Computed values

Formula  Method  Remark  Energy change on moving the defect from bulk CuAl$_2$ to the boundary (negative if energetically favourable) [eV]
diffusion of the pair of substitutional S and a vacancy on Cu sites along the Σ5 (310)[001] symmetric tilt grain boundary in θ-CuAl2  RPBE  not checked against measurements; the defect's lowest form includes an antisite, and might come apart  -0.79